Task: estimate the harmonic transition-state theory on RPBE//rev-vdW-DF2 result for the surface reaction SiH2I2* → SiHI2* + H* on CsCl-type RuSi (110), Ru/Si-terminated, carrying 14.4 Si per nm² beforehand (surface cell area 0.97 nm²) (remark: the surface itself rearranges).
Answer: base-10 logarithm of the per-site reverse rate constant in s⁻¹ at 300 °C and unit coverages 2.8 and log10 of the reaction probability per gas-surface collision at 300 °C -11.9

Task: estimate the harmonic transition-state theory on RPBE//rev-vdW-DF2 result for the reaction Ru(CH2CHCHCH2)(PhEt)* → Ru(cyclo[C(CHCH3)CHCHCHCHCH])(CH2CHCHCH2)* + H* on Ru(10-11) (PhEt: ethylbenzene) (remark: a bond is so stretched that an adsorbate may be little more than its pieces).
Answer: base-10 logarithm of the per-site reverse rate constant in s⁻¹ at 300 °C and unit coverages 2.3